First-principles data

When a surface Cu atom (bonded to 9 Cu, and to Cl of the adsorbate; 0.1 Å above the adsorbate-free surface's top heavy atom) beside intact adsorbed CH3Cl on Cu(111) (clean surface) (coverage 1.14 × 10¹⁴ cm⁻²) is calculated with r2SCAN on r2SCAN+rVV10 geometries, the Bader atomic charge q(Cu) in the electronic ground state is 0.09 e and the Bader charge on Cu in the core-hole state, including the charge of the hole is 0.59 e.

We ran r2SCAN meta-GGA on Zn on Cu's site in Cu2O (Pn-3m) (charge -1, atom: Cu with 2 O at 1.89 Å and 1 Zn at 2.48 Å, 2.5 Å from the defect) and found that its ground-state q_Bader(Cu) is 0.50 e and its change in Cu Bader charge relative to the perfect crystal is -0.05 e.